First-principles data

CaLa2Ga3 [P4/mmm], +2.4% uniaxial strain along [001] | BEEF-vdW | density of states N(E) averaged over approximately EF ± 0.2 eV 0.831 states/eV per atom | uniaxial normal stress (compression negative) 0.630 GPa
ordered Cs0.5RbNa1.5As [R-3m, No. 166] | revTPSS | theoretical VBM–CBM gap 0.28 eV
tetrataenite (NiFe), +3% strain along [100], no Poisson relaxation | optPBE-vdW | lowest optical phonon frequency at Γ (imaginary shown as negative) 185.8 1/cm
ZnPdCu2 [P4/mmm, No. 123] | r2SCAN+SOC | cell volume per atom 12.8 Å³/atom